DFT results

| Formula | Case | Method | Remark | Shortest adsorbate–surface N–Ir distance [Å] | Largest Zr-C bond length change upon adsorption [Å] | Largest Zr-N bond length change upon adsorption [Å] | Largest C-H bond length change upon adsorption [Å] |
|---|---|---|---|---|---|---|---|
| ZrCp(NMe2)3 adsorbed on bare Ir(111) | coverage 0.98 per nm², intact | r2SCAN+rVV10 | at best metastable, as a reacted form is lower in r2SCAN+rVV10 | 2.18 | 0.146 | 0.126 | 0.023 |